compound & theory & common logarithm of the dark current [A/cm²] \\
\hline
Te impurity in 3-µm-thick silicon with a doping concentration of 1.5 × 10¹⁴ cm⁻³ & drift-diffusion with capture rates from HSE06-corrected PBE levels and PBE couplings & -18.5 \\
Te–Sn pair in 15-µm-thick silicon with a doping concentration of 5×10¹⁴ cm⁻³ & drift-diffusion with capture rates from HSE06-corrected PBE levels and PBE couplings & -19.1 \\